hybrid DFT (HSE06) predicts that interstitially incorporated H close to where the SiO2 film meets the 4H-SiC(11-20) substrate (within amorphous SiO2, 4.3 Å off interface 1, attached to 1 O in charge state q = +1, to 1 Si in charge state q = -1) (remark: one site in one model; a metastable level; its rebonding leaves an atom further out short of a bond; the H stays a proton, with its electrons on the stack's own atoms; not converged with the cell's size; this method missed its lab check; includes rebonding) has a vertical level above valence band of 4H-SiC (charge 0 to +1) of 1.28 eV, a relaxation energy after the vertical transition (charge 0 to +1) of 1.43 eV and a mass-weighted displacement ΔQ between the charge states (+1/0) of 5.3 amu^½ Å.